V_O filled by two H in low-density amorphous InGaZnO4 (mass density 4.75 g/cm³) by DD-PBE0 (remark: a learned potential made the glass; not checked against measurements; a larger cell would probably lower r2SCAN's barrier at some sites) → standard deviation over sites of the lowest single-hop barrier (charge 0, from two H on metals to H2) 0.29 eV, standard deviation over sites of the lowest single-hop barrier (charge 0, from two H on metals to one H on metal and a hydroxyl) 0.46 eV